Calculated properties

| compound | space group | case | method | remark | principal ²⁹Si hyperfine value (smallest in size) [MHz] | principal ²⁹Si hyperfine value (middle in size) [MHz] | principal ²⁹Si hyperfine value (largest in size) [MHz] |
|---|---|---|---|---|---|---|---|
| 4H-SiC | P63mc | fluorine replacing carbon paired with a carbon vacancy, 4H polytype, charge 0, spin 1/2, on the quasi-cubic site of C and the quasi-cubic site of C, about C1 symmetry, nucleus: Si with 4 C at 1.88 to 1.92 Å, 3.11 Å from the atom with the most spin | HSE06 | the isotropic part lacks core polarization | -57.6 | -57.9 | -62.5 |